Calculations on B2F2GeO3 (P31m, no. 157) with r²SCAN+rVV10 yield a mean atoms-in-molecules (AIM) basin volume for Ge of 15.7 Å³, a mean atoms-in-molecules (AIM) basin volume for B of 1.1 Å³, a mean atoms-in-molecules (AIM) basin volume for O of 11.8 Å³ and a mean atoms-in-molecules (AIM) basin volume for F of 11.8 Å³.